DFT results

crystal & symmetry & case & method & remark & result \\
\hline
Ga3AsN2 & Cmc2_1, #36 & neutral fluorine interstitial defect, 36-atom supercell & r²SCAN & - & net μ_spin per cell 1 μ_B; largest local spin magnetic moment μ_spin 0.244 μ_B \\
RbAu & Pm-3m & Pt substituting for Au, 25% Pt & PBEsol & doubtful & net μ_spin per cell 0.407 μ_B; largest local spin magnetic moment μ_spin 0.305 μ_B \\
K2PdCl6 & Fm-3m, #225 & chlorine-site oxygen, 1 out of 24 & r²SCAN & doubtful & net μ_spin per cell 1 μ_B; largest local spin magnetic moment μ_spin 0.732 μ_B \\
Ga5P3AsSb & Cm, #8 & neutral gallium vacancy (site 5 of 5), 30-atom supercell & HSE03 & doubtful & net μ_spin per cell 1 μ_B \\
LiAuF6 & R-3, #148 & gold-site cadmium, 1 out of 4 & PBEsol+U & - & net μ_spin per cell 3 μ_B; largest local spin magnetic moment μ_spin 0.345 μ_B \\
Ni2Cu3 & R-3m, #166 & nickel-site platinum, doped with 25% platinum & PBEsol & doubtful & net μ_spin per cell 0.478 μ_B; largest local spin magnetic moment μ_spin 0.179 μ_B \\
BiNbO4 & Pnna, #52 & bismuth-site germanium, 1 out of 8 & r²SCAN & - & net μ_spin per cell 1 μ_B; largest local spin magnetic moment μ_spin 0.121 μ_B \\
NaH & I4/mmm, #139 & sodium-site barium, (001)-oriented, in-plane biaxial strain of +1%, 1 of 16 sites doped & WC & doubtful: a missing or small moment may come from starting with too little spin, or none & net μ_spin per cell 0.000 μ_B; largest local spin magnetic moment μ_spin 0.000 μ_B \\
GeSiC2 & P3m1, #156 & neutral carbon vacancy (next to 4 Ge), 32-atom supercell & r²SCAN & doubtful & net μ_spin per cell 0.438 μ_B; largest local spin magnetic moment μ_spin 0.083 μ_B \\
delafossite CuAlO2 & R-3m, #166 & aluminum-site magnesium, (0001)-oriented, in-plane biaxial strain of +0.8%, 1 of 7 sites doped & PBEsol & - & net μ_spin per cell 1 μ_B; largest local spin magnetic moment μ_spin 0.123 μ_B \\
Mg2SnSiN4 & I-4, #82 & neutral magnesium-on-silicon antisite, 32-atom supercell & PBEsol & - & net μ_spin per cell 1.999 μ_B; largest local spin magnetic moment μ_spin 0.236 μ_B \\
MnS & Cmc2_1, #36 & sulfur-site selenium, 1 out of 16 & PBE & - & net μ_spin per cell 0.000 μ_B; largest local spin magnetic moment μ_spin 3.874 μ_B \\
KLaTi2O6 & Amm2, #38 & oxygen-site chlorine (site 3 of 3), 1 out of 18 & PBE & doubtful: the moment doesn't fit the electron count, so bands are partly filled on this k-mesh & net μ_spin per cell 0.750 μ_B; largest local spin magnetic moment μ_spin 0.170 μ_B \\
rhombohedral alite (Ca3SiO5) & - & neutral calcium vacancy (site 1 of 3), 27-atom supercell & PBE+rVV10L & - & net μ_spin per cell 1.997 μ_B; largest local spin magnetic moment μ_spin 0.442 μ_B \\
Sr2ZrSnO6 & I4/m, #87 & neutral zirconium vacancy, 40-atom supercell & PBE & - & net μ_spin per cell 4 μ_B; largest local spin magnetic moment μ_spin 0.393 μ_B \\
In2Al5As7 & I-4m2, #119 & neutral aluminum-on-arsenic antisite (site 4 of 4), 28-atom supercell & LDA & doubtful & net μ_spin per cell 0.331 μ_B; largest local spin magnetic moment μ_spin 0.138 μ_B \\